Calculated properties

Task: estimate the transition-state theory with Eckart tunneling on r2SCAN-D4//ωB97X-D3(BJ) result for the bimolecular gas-phase abstraction step CF3 + SiHCl3 → CHF3 + SiCl3.
Answer: log10 of the rate constant in cm³ molecule⁻¹ s⁻¹ (100 °C, high-pressure limit) -14.4, log10 of the rate constant in cm³ molecule⁻¹ s⁻¹ (200 °C, high-pressure limit) -14.2, log10 of the rate constant in cm³ molecule⁻¹ s⁻¹ (300 °C, high-pressure limit) -14.1 and log10 of the rate constant in cm³ molecule⁻¹ s⁻¹ (400 °C, high-pressure limit) -14.0

Task: estimate the transition-state theory with Eckart tunneling on ωB97M-V//ωB97X-D3(BJ) result for the gas-phase reaction Hf(CH3O)(MeCp)2(CH3) + SiH(NH2)3 → HfH(CH3O)(MeCp)2 + Si(CH3)(NH2)3 (second reactant: a molecular model of a hydride on nitride; surface modeled: silicon nitride) (remark: not checked against measurements).
Answer: log10 of the rate constant in cm³ molecule⁻¹ s⁻¹ (100 °C, high-pressure limit) -30.3, log10 of the rate constant in cm³ molecule⁻¹ s⁻¹ (200 °C, high-pressure limit) -27.5, log10 of the rate constant in cm³ molecule⁻¹ s⁻¹ (300 °C, high-pressure limit) -25.7 and log10 of the rate constant in cm³ molecule⁻¹ s⁻¹ (400 °C, high-pressure limit) -24.4

Task: estimate the transition-state theory with Eckart tunneling on PW6B95-D3(BJ)//ωB97X-D3(BJ) result for the gas-phase ligand exchange Mo(CH2CHCH2)Cp(CO)2 + Si2H6 → MoHCp(CO)2 + CH2CHCH2SiH2SiH3 (remark: not checked against measurements).
Answer: log10 of the rate constant in cm³ molecule⁻¹ s⁻¹ (100 °C, high-pressure limit) -36.7, log10 of the rate constant in cm³ molecule⁻¹ s⁻¹ (200 °C, high-pressure limit) -32.1, log10 of the rate constant in cm³ molecule⁻¹ s⁻¹ (300 °C, high-pressure limit) -29.1 and log10 of the rate constant in cm³ molecule⁻¹ s⁻¹ (400 °C, high-pressure limit) -27.0

Task: estimate the transition-state theory with Eckart tunneling on r2SCAN-D4//ωB97X-D3(BJ) result for the gas-phase reaction CoCp(CO)2 + Si(OH)4 → Co(OSi(OH)3)(CO)2 + CpH (second reactant: a molecular model of a silanol, in a model with no Si-H; surface modeled: silica) (remark: not checked against measurements; needs a change of spin, so may be far slower).
Answer: log10 of the rate constant in cm³ molecule⁻¹ s⁻¹ (100 °C, triplet path, high-pressure limit) -30.3, log10 of the rate constant in cm³ molecule⁻¹ s⁻¹ (200 °C, triplet path, high-pressure limit) -26.9, log10 of the rate constant in cm³ molecule⁻¹ s⁻¹ (300 °C, triplet path, high-pressure limit) -24.6 and log10 of the rate constant in cm³ molecule⁻¹ s⁻¹ (400 °C, triplet path, high-pressure limit) -23.0

Q: What does transition-state theory with Eckart tunneling on ωB97M-V//ωB97X-D3(BJ) give for the gas-phase reaction Al(CH3)3 + HOSiH2OSiH2OH → Al(OSiH2OSiH2OH)(CH3)2 + CH4 (path: proton relay through the neighboring OH; second reactant: a molecular model of a pair of neighbouring silanols; surface modeled: silica) (remark: not checked against measurements; the direct proton transfer may be lower; overstated, as the saddle lies below the reactants)?
A: The log10 of the rate constant in cm³ molecule⁻¹ s⁻¹ (100 °C, high-pressure limit) is -12.0, the log10 of the rate constant in cm³ molecule⁻¹ s⁻¹ (200 °C, high-pressure limit) is -12.8, the log10 of the rate constant in cm³ molecule⁻¹ s⁻¹ (300 °C, high-pressure limit) is -13.3 and the log10 of the rate constant in cm³ molecule⁻¹ s⁻¹ (400 °C, high-pressure limit) is -13.6.

Task: estimate the transition-state theory with Eckart tunneling on PW6B95-D3(BJ)//ωB97X-D3(BJ) result for the gas-phase reaction Hf(MeCp)2(CH3)2 + Si(OH)2(OSiH3)2 → Hf(OSi(OH)(OSiH3)2)(MeCp)(CH3)2 + MeCpH (second reactant: a molecular model of a geminal silanol; surface modeled: silica; MeCpH: 1-methylcyclopentadiene) (remark: not checked against measurements; part of the path wasn't followed, so the barrier may be higher).
Answer: log10 of the rate constant in cm³ molecule⁻¹ s⁻¹ (100 °C, high-pressure limit) -24.2, log10 of the rate constant in cm³ molecule⁻¹ s⁻¹ (200 °C, high-pressure limit) -22.8, log10 of the rate constant in cm³ molecule⁻¹ s⁻¹ (300 °C, high-pressure limit) -21.9 and log10 of the rate constant in cm³ molecule⁻¹ s⁻¹ (400 °C, high-pressure limit) -21.2

Q: What does transition-state theory with Eckart tunneling on CCSD(T)//ωB97X-D3(BJ) give for the ligand redistribution TaF5(g) + Si2H6(g) → TaHF4(g) + SiH3SiH2F(g) (remark: not checked against measurements; its basis overbinds saddles with such heavy atoms, so the barrier is probably too low)?
A: The log10 of the rate constant in cm³ molecule⁻¹ s⁻¹ (100 °C, high-pressure limit) is -23.9, the log10 of the rate constant in cm³ molecule⁻¹ s⁻¹ (200 °C, high-pressure limit) is -21.9, the log10 of the rate constant in cm³ molecule⁻¹ s⁻¹ (300 °C, high-pressure limit) is -20.5 and the log10 of the rate constant in cm³ molecule⁻¹ s⁻¹ (400 °C, high-pressure limit) is -19.5.

Task: estimate the transition-state theory with Eckart tunneling on CCSD(T)//ωB97X-D3(BJ) result for the gas-phase conversion of SiHCl3 to SiCl3OOH via protonolysis by H2O2 with release of H2 (remark: the same calculation in ωB97M-V missed its lab check on rates).
Answer: log10 of the rate constant in cm³ molecule⁻¹ s⁻¹ (100 °C, high-pressure limit) -34.5, log10 of the rate constant in cm³ molecule⁻¹ s⁻¹ (200 °C, high-pressure limit) -30.4, log10 of the rate constant in cm³ molecule⁻¹ s⁻¹ (300 °C, high-pressure limit) -27.6 and log10 of the rate constant in cm³ molecule⁻¹ s⁻¹ (400 °C, high-pressure limit) -25.5

Q: What does transition-state theory with Eckart tunneling on PW6B95-D3(BJ)//ωB97X-D3(BJ) give for the gas-phase reaction SiCl3(CH2CH2CH3) + Si(NH2)(OSiH3)3 → SiCl2(NH2)(CH2CH2CH3) + SiCl(OSiH3)3 (second reactant: a molecular model of an amino group on oxide; surface modeled: silicon oxynitride) (remark: not checked against measurements; another path may be far faster)?
A: The log10 of the rate constant in cm³ molecule⁻¹ s⁻¹ (100 °C, high-pressure limit) is -24.5, the log10 of the rate constant in cm³ molecule⁻¹ s⁻¹ (200 °C, high-pressure limit) is -23.3, the log10 of the rate constant in cm³ molecule⁻¹ s⁻¹ (300 °C, high-pressure limit) is -22.5 and the log10 of the rate constant in cm³ molecule⁻¹ s⁻¹ (400 °C, high-pressure limit) is -21.9.

Q: What does transition-state theory with Eckart tunneling on ωB97M-V//ωB97X-D3(BJ) give for the ligand redistribution SiH2I2(g) + Al(CH3)3(g) → SiHI2CH3(g) + AlH(CH3)2(g) (remark: not checked against measurements)?
A: The log10 of the rate constant in cm³ molecule⁻¹ s⁻¹ (100 °C, high-pressure limit) is -25.2, the log10 of the rate constant in cm³ molecule⁻¹ s⁻¹ (200 °C, high-pressure limit) is -23.2, the log10 of the rate constant in cm³ molecule⁻¹ s⁻¹ (300 °C, high-pressure limit) is -21.8 and the log10 of the rate constant in cm³ molecule⁻¹ s⁻¹ (400 °C, high-pressure limit) is -20.8.

Q: What does transition-state theory with Eckart tunneling on PW6B95-D3(BJ)//ωB97X-D3(BJ) give for the gas-phase abstraction Ir(acac)(CO)2 + NH2 → Ir(CH3C(O)CHC(CH2)O)(CO)2 + NH3 (acac: acetylacetonate) (remark: not checked against measurements)?
A: The log10 of the rate constant in cm³ molecule⁻¹ s⁻¹ (100 °C, high-pressure limit) is -15.1, the log10 of the rate constant in cm³ molecule⁻¹ s⁻¹ (200 °C, high-pressure limit) is -14.8, the log10 of the rate constant in cm³ molecule⁻¹ s⁻¹ (300 °C, high-pressure limit) is -14.5 and the log10 of the rate constant in cm³ molecule⁻¹ s⁻¹ (400 °C, high-pressure limit) is -14.2.

Task: estimate the transition-state theory with Eckart tunneling on r2SCAN-D4//ωB97X-D3(BJ) result for the gas-phase reaction CH3C(O)OH + SiH(OSiH3)3 → H2 + Si(OSiH3)3(OC(O)(CH3)) (second reactant: a molecular model of a hydride; surface modeled: silica) (remark: not checked against measurements).
Answer: log10 of the rate constant in cm³ molecule⁻¹ s⁻¹ (100 °C, high-pressure limit) -24.6, log10 of the rate constant in cm³ molecule⁻¹ s⁻¹ (200 °C, high-pressure limit) -22.7, log10 of the rate constant in cm³ molecule⁻¹ s⁻¹ (300 °C, high-pressure limit) -21.4 and log10 of the rate constant in cm³ molecule⁻¹ s⁻¹ (400 °C, high-pressure limit) -20.5

Task: estimate the transition-state theory with Eckart tunneling on CCSD(T)//ωB97X-D3(BJ) result for the gas-phase formation of WO2(SiH3)Cl and HCl from WO2Cl2 and SiH4 by silylation (remark: not checked against measurements; its basis overbinds saddles with such heavy atoms, so the barrier is probably too low).
Answer: log10 of the rate constant in cm³ molecule⁻¹ s⁻¹ (100 °C, high-pressure limit) -36.7, log10 of the rate constant in cm³ molecule⁻¹ s⁻¹ (200 °C, high-pressure limit) -31.6, log10 of the rate constant in cm³ molecule⁻¹ s⁻¹ (300 °C, high-pressure limit) -28.3 and log10 of the rate constant in cm³ molecule⁻¹ s⁻¹ (400 °C, high-pressure limit) -25.8

Task: estimate the transition-state theory with Eckart tunneling on ωB97M-V//ωB97X-D3(BJ) result for the gas-phase conversion of Ga(CH3)3 to Ga(CH3O)(CH3)2 via protonolysis by CH3OH with release of CH4 (remark: this method missed its lab check on rates).
Answer: log10 of the rate constant in cm³ molecule⁻¹ s⁻¹ (100 °C, high-pressure limit) -18.7, log10 of the rate constant in cm³ molecule⁻¹ s⁻¹ (200 °C, high-pressure limit) -17.8, log10 of the rate constant in cm³ molecule⁻¹ s⁻¹ (300 °C, high-pressure limit) -17.1 and log10 of the rate constant in cm³ molecule⁻¹ s⁻¹ (400 °C, high-pressure limit) -16.5

Task: estimate the transition-state theory with Eckart tunneling on ωB97M-V//ωB97X-D3(BJ) result for the gas-phase abstraction Ir(MeCp)(cod) + H → Ir(cyclo[CH2CH2CHCHCH2CHCHCH])(MeCp) + H2 (cod: 1,5-cyclooctadiene) (remark: not checked against measurements).
Answer: log10 of the rate constant in cm³ molecule⁻¹ s⁻¹ (100 °C, high-pressure limit) -12.9, log10 of the rate constant in cm³ molecule⁻¹ s⁻¹ (200 °C, high-pressure limit) -12.5, log10 of the rate constant in cm³ molecule⁻¹ s⁻¹ (300 °C, high-pressure limit) -12.1 and log10 of the rate constant in cm³ molecule⁻¹ s⁻¹ (400 °C, high-pressure limit) -11.8

Q: What does transition-state theory with Eckart tunneling on PBE0-D3(BJ)//ωB97X-D3(BJ) give for the gas-phase abstraction Si(CH3)3(N(CH3)2) + H → Si(CH2)(CH3)2(N(CH3)2) + H2?
A: The log10 of the rate constant in cm³ molecule⁻¹ s⁻¹ (100 °C, high-pressure limit) is -14.0, the log10 of the rate constant in cm³ molecule⁻¹ s⁻¹ (200 °C, high-pressure limit) is -13.4, the log10 of the rate constant in cm³ molecule⁻¹ s⁻¹ (300 °C, high-pressure limit) is -12.9 and the log10 of the rate constant in cm³ molecule⁻¹ s⁻¹ (400 °C, high-pressure limit) is -12.6.

Q: What does transition-state theory with Eckart tunneling on PBE0-D3(BJ)//ωB97X-D3(BJ) give for the gas-phase reaction Hf(CH3O)(MeCp)2(CH3) + cyclo[NHSiH2NHSiH2] → Hf(cyclo[NSiH2NHSiH2])(MeCp)2(CH3) + CH3OH (second reactant: a molecular model of a silazane ring of two Si; surface modeled: silicon nitride) (remark: not checked against measurements; a structure keeps a stray imaginary mode; part of the path wasn't followed, so the barrier may be higher)?
A: The log10 of the rate constant in cm³ molecule⁻¹ s⁻¹ (100 °C, high-pressure limit) is -22.6, the log10 of the rate constant in cm³ molecule⁻¹ s⁻¹ (200 °C, high-pressure limit) is -21.4, the log10 of the rate constant in cm³ molecule⁻¹ s⁻¹ (300 °C, high-pressure limit) is -20.6 and the log10 of the rate constant in cm³ molecule⁻¹ s⁻¹ (400 °C, high-pressure limit) is -19.9.

Q: What does transition-state theory with Eckart tunneling on PBE0-D3(BJ)//ωB97X-D3(BJ) give for the ligand redistribution Ir(CH2CHCH2)(CO)3(g) + BH3(g) → IrH(CO)3(g) + BH2CH2CHCH2(g) (remark: not checked against measurements; a lower saddle may exist)?
A: The log10 of the rate constant in cm³ molecule⁻¹ s⁻¹ (100 °C, high-pressure limit) is -16.9, the log10 of the rate constant in cm³ molecule⁻¹ s⁻¹ (200 °C, high-pressure limit) is -15.9, the log10 of the rate constant in cm³ molecule⁻¹ s⁻¹ (300 °C, high-pressure limit) is -15.2 and the log10 of the rate constant in cm³ molecule⁻¹ s⁻¹ (400 °C, high-pressure limit) is -14.6.

Task: estimate the transition-state theory with Eckart tunneling on PW6B95-D3(BJ)//ωB97X-D3(BJ) result for the gas-phase reaction Ru(C2H5)Cp(CO) + Si(OH)(NH2)3 → RuH(OSi(NH2)3)(C2H5)Cp(CO) (second reactant: a molecular model of a silanol on nitride; surface modeled: silicon nitride) (remark: not checked against measurements).
Answer: log10 of the rate constant in cm³ molecule⁻¹ s⁻¹ (100 °C, high-pressure limit) -28.4, log10 of the rate constant in cm³ molecule⁻¹ s⁻¹ (200 °C, high-pressure limit) -25.9, log10 of the rate constant in cm³ molecule⁻¹ s⁻¹ (300 °C, high-pressure limit) -24.2 and log10 of the rate constant in cm³ molecule⁻¹ s⁻¹ (400 °C, high-pressure limit) -23.0

Task: estimate the transition-state theory with Eckart tunneling on PW6B95-D3(BJ)//ωB97X-D3(BJ) result for the gas-phase silylation TiCpCl3 + Si2H6 → Ti(SiH3)CpCl2 + SiH3Cl (remark: not checked against measurements).
Answer: log10 of the rate constant in cm³ molecule⁻¹ s⁻¹ (100 °C, high-pressure limit) -40.4, log10 of the rate constant in cm³ molecule⁻¹ s⁻¹ (200 °C, high-pressure limit) -35.3, log10 of the rate constant in cm³ molecule⁻¹ s⁻¹ (300 °C, high-pressure limit) -31.9 and log10 of the rate constant in cm³ molecule⁻¹ s⁻¹ (400 °C, high-pressure limit) -29.4

Q: What does transition-state theory with Eckart tunneling on PBE0-D3(BJ)//ωB97X-D3(BJ) give for the gas-phase reaction NH3 + Si(CH3)(OSiH3)3 → CH4 + Si(NH2)(OSiH3)3 (second reactant: a molecular model of a methyl; surface modeled: a low-k organosilicate) (remark: not checked against measurements)?
A: The log10 of the rate constant in cm³ molecule⁻¹ s⁻¹ (100 °C, high-pressure limit) is -40.8, the log10 of the rate constant in cm³ molecule⁻¹ s⁻¹ (200 °C, high-pressure limit) is -35.1, the log10 of the rate constant in cm³ molecule⁻¹ s⁻¹ (300 °C, high-pressure limit) is -31.3 and the log10 of the rate constant in cm³ molecule⁻¹ s⁻¹ (400 °C, high-pressure limit) is -28.5.

Q: What does transition-state theory with Eckart tunneling on PW6B95-D3(BJ)//ωB97X-D3(BJ) give for the homogeneous gas reaction SiH3CH3 + SiH2 → CH3SiH2SiH3 (bond insertion) (remark: the same calculation in ωB97M-V missed its lab check on rates; in ωB97M-V at 300 °C it's limited by collisions, so only an upper bound; overstated, as the saddle lies below the reactants; may be far slower at low pressure)?
A: The log10 of the rate constant in cm³ molecule⁻¹ s⁻¹ (100 °C, high-pressure limit) is -9.3, the log10 of the rate constant in cm³ molecule⁻¹ s⁻¹ (200 °C, high-pressure limit) is -9.2, the log10 of the rate constant in cm³ molecule⁻¹ s⁻¹ (300 °C, high-pressure limit) is -9.2 and the log10 of the rate constant in cm³ molecule⁻¹ s⁻¹ (400 °C, high-pressure limit) is -9.2.

Q: What does transition-state theory with Eckart tunneling on ωB97M-V//ωB97X-D3(BJ) give for the gas-phase oxidative addition IrCp(CO) + CH3OH → IrH(CH3O)Cp(CO) (remark: this method missed its lab check on rates; needs a change of spin, so may be far slower; overstated, as the saddle lies below the reactants; may be far slower at low pressure; a path in another spin may be far faster; strong spin-orbit coupling is left out)?
A: The log10 of the rate constant in cm³ molecule⁻¹ s⁻¹ (100 °C, singlet path, high-pressure limit) is -10.9, the log10 of the rate constant in cm³ molecule⁻¹ s⁻¹ (200 °C, singlet path, high-pressure limit) is -11.8, the log10 of the rate constant in cm³ molecule⁻¹ s⁻¹ (300 °C, singlet path, high-pressure limit) is -12.4 and the log10 of the rate constant in cm³ molecule⁻¹ s⁻¹ (400 °C, singlet path, high-pressure limit) is -12.8.

Q: What does transition-state theory with Eckart tunneling on PBE0-D3(BJ)//ωB97X-D3(BJ) give for the gas-phase protolysis MoO2Br2 + (CH3)3CNH2 → MoO2((CH3)3CNH)Br + HBr (remark: the same calculation in ωB97M-V missed its lab check on rates)?
A: The log10 of the rate constant in cm³ molecule⁻¹ s⁻¹ (100 °C, high-pressure limit) is -19.2, the log10 of the rate constant in cm³ molecule⁻¹ s⁻¹ (200 °C, high-pressure limit) is -18.4, the log10 of the rate constant in cm³ molecule⁻¹ s⁻¹ (300 °C, high-pressure limit) is -17.9 and the log10 of the rate constant in cm³ molecule⁻¹ s⁻¹ (400 °C, high-pressure limit) is -17.5.

Task: estimate the transition-state theory with Eckart tunneling on PBE0-D3(BJ)//ωB97X-D3(BJ) result for the gas-phase reaction Hf(N(CH3)2)3Cp + Si(NH2)4 → Hf(NHSi(NH2)3)(N(CH3)2)3 + CpH (second reactant: a molecular model of an amino group; surface modeled: silicon nitride) (remark: not checked against measurements; another of the model's groups binds in the highest saddle, which may lie too low).
Answer: log10 of the rate constant in cm³ molecule⁻¹ s⁻¹ (100 °C, high-pressure limit) -24.2, log10 of the rate constant in cm³ molecule⁻¹ s⁻¹ (200 °C, high-pressure limit) -22.7, log10 of the rate constant in cm³ molecule⁻¹ s⁻¹ (300 °C, high-pressure limit) -21.6 and log10 of the rate constant in cm³ molecule⁻¹ s⁻¹ (400 °C, high-pressure limit) -20.8

Task: estimate the transition-state theory with Eckart tunneling on PBE0-D3(BJ)//ωB97X-D3(BJ) result for the gas-phase abstraction Co(tmeda)Cl2 + H → Co(tmeda)Cl + HCl (tmeda: tetramethylethylenediamine) (remark: not checked against measurements; in ωB97M-V at 300 °C it's limited by collisions, so only an upper bound; overstated, as the saddle lies below the reactants).
Answer: log10 of the rate constant in cm³ molecule⁻¹ s⁻¹ (100 °C, high-pressure limit) -8.7, log10 of the rate constant in cm³ molecule⁻¹ s⁻¹ (200 °C, high-pressure limit) -8.6, log10 of the rate constant in cm³ molecule⁻¹ s⁻¹ (300 °C, high-pressure limit) -8.6 and log10 of the rate constant in cm³ molecule⁻¹ s⁻¹ (400 °C, high-pressure limit) -8.6

Task: estimate the transition-state theory with Eckart tunneling on ωB97M-V//ωB97X-D3(BJ) result for the ligand redistribution HfI4(g) + SiH2Cl2(g) → HfClI3(g) + SiH2ClI(g) (remark: not checked against measurements).
Answer: log10 of the rate constant in cm³ molecule⁻¹ s⁻¹ (100 °C, high-pressure limit) -26.1, log10 of the rate constant in cm³ molecule⁻¹ s⁻¹ (200 °C, high-pressure limit) -23.7, log10 of the rate constant in cm³ molecule⁻¹ s⁻¹ (300 °C, high-pressure limit) -22.0 and log10 of the rate constant in cm³ molecule⁻¹ s⁻¹ (400 °C, high-pressure limit) -20.9

Q: What does transition-state theory with Eckart tunneling on PBE0-D3(BJ)//ωB97X-D3(BJ) give for the gas-phase reaction Ru(C2H5)Cp(CO) + SiH(OSiH3)3 → RuH(Si(OSiH3)3)(C2H5)Cp(CO) (second reactant: a molecular model of a hydride; surface modeled: silica) (remark: not checked against measurements)?
A: The log10 of the rate constant in cm³ molecule⁻¹ s⁻¹ (100 °C, high-pressure limit) is -20.5, the log10 of the rate constant in cm³ molecule⁻¹ s⁻¹ (200 °C, high-pressure limit) is -19.5, the log10 of the rate constant in cm³ molecule⁻¹ s⁻¹ (300 °C, high-pressure limit) is -18.8 and the log10 of the rate constant in cm³ molecule⁻¹ s⁻¹ (400 °C, high-pressure limit) is -18.3.

Task: estimate the transition-state theory with Eckart tunneling on PW6B95-D3(BJ)//ωB97X-D3(BJ) result for the gas-phase reaction Mo(cyclo[CH2CHCHCHCHCHCH])(CO)2 + SiF(OH)(OSiH3)2 → MoH(cyclo[CH2CHCHCHCHCHCH])(OSiF(OSiH3)2)(CO)2 (second reactant: a molecular model of a silanol beside a fluoride; surface modeled: silica) (remark: not checked against measurements; overstated, as the saddle lies below the reactants).
Answer: log10 of the rate constant in cm³ molecule⁻¹ s⁻¹ (100 °C, high-pressure limit) -16.2, log10 of the rate constant in cm³ molecule⁻¹ s⁻¹ (200 °C, high-pressure limit) -16.5, log10 of the rate constant in cm³ molecule⁻¹ s⁻¹ (300 °C, high-pressure limit) -16.7 and log10 of the rate constant in cm³ molecule⁻¹ s⁻¹ (400 °C, high-pressure limit) -16.7

Q: What does transition-state theory with Eckart tunneling on PW6B95-D3(BJ)//ωB97X-D3(BJ) give for the gas-phase abstraction SiHCl3 + NH2 → SiCl3 + NH3?
A: The log10 of the rate constant in cm³ molecule⁻¹ s⁻¹ (100 °C, high-pressure limit) is -13.4, the log10 of the rate constant in cm³ molecule⁻¹ s⁻¹ (200 °C, high-pressure limit) is -13.2, the log10 of the rate constant in cm³ molecule⁻¹ s⁻¹ (300 °C, high-pressure limit) is -13.1 and the log10 of the rate constant in cm³ molecule⁻¹ s⁻¹ (400 °C, high-pressure limit) is -12.9.

Task: estimate the transition-state theory with Eckart tunneling on PW6B95-D3(BJ)//ωB97X-D3(BJ) result for the gas-phase reaction MoCl5 + B(OH)(OSiH3)2 → Mo(OB(OSiH3)2)Cl4 + HCl (second reactant: a molecular model of boron's hydroxyl; surface modeled: silica) (remark: not checked against measurements).
Answer: log10 of the rate constant in cm³ molecule⁻¹ s⁻¹ (100 °C, high-pressure limit) -19.7, log10 of the rate constant in cm³ molecule⁻¹ s⁻¹ (200 °C, high-pressure limit) -18.9, log10 of the rate constant in cm³ molecule⁻¹ s⁻¹ (300 °C, high-pressure limit) -18.4 and log10 of the rate constant in cm³ molecule⁻¹ s⁻¹ (400 °C, high-pressure limit) -18.0

Task: estimate the transition-state theory with Eckart tunneling on PW6B95-D3(BJ)//ωB97X-D3(BJ) result for the gas-phase ligand exchange SnCl2 + Si2H6 → SnHCl + SiH3SiH2Cl (remark: not checked against measurements).
Answer: log10 of the rate constant in cm³ molecule⁻¹ s⁻¹ (100 °C, high-pressure limit) -24.1, log10 of the rate constant in cm³ molecule⁻¹ s⁻¹ (200 °C, high-pressure limit) -22.1, log10 of the rate constant in cm³ molecule⁻¹ s⁻¹ (300 °C, high-pressure limit) -20.7 and log10 of the rate constant in cm³ molecule⁻¹ s⁻¹ (400 °C, high-pressure limit) -19.7